{"compound": "gaseous Co(NH2)(cod)", "system": "name: amido(1,5-cyclooctadiene)cobalt", "method": "B2GP-PLYP-D3(BJ)//ωB97X-D3(BJ)", "remark": "not checked against measurements; spin-contaminated", "vertical ionization potential [eV]": 6.48, "adiabatic IP [eV]": 5.74, "adiabatic EA [eV]": 0.26, "first VDE of the corresponding monoanion [eV]": 0.31}
{"compound": "gaseous Cr(CO)4(OH2)", "system": "name: aquatetracarbonylchromium", "method": "B2GP-PLYP-D3(BJ)//ωB97X-D3(BJ)", "remark": "not checked against measurements; the double hybrid and the other functionals disagree; this method's vertical and adiabatic electronic energies are in an impossible order, so at least one is poor", "vertical ionization potential [eV]": 8.38}
{"compound": "gaseous ScCl3(NCMe)", "system": "name: (acetonitrile)trichloroscandium", "method": "CCSD(T)//ωB97X-D3(BJ)", "remark": "not checked against measurements", "vertical ionization potential [eV]": 10.74, "adiabatic IP [eV]": 9.92, "EA_v [eV]": -0.03, "adiabatic electron affinity (AEA) for forming the rearranged anion [eV]": 1.37, "vertical detachment energy (VDE) of the structurally rearranged anion [eV]": 3.22}
{"compound": "gaseous MgH(NEt2)", "system": "name: (diethylamido)hydridomagnesium", "method": "PBE0-D3(BJ)//ωB97X-D3(BJ)", "remark": "not checked against measurements", "vertical ionization potential [eV]": 7.23, "adiabatic IP [eV]": 6.98}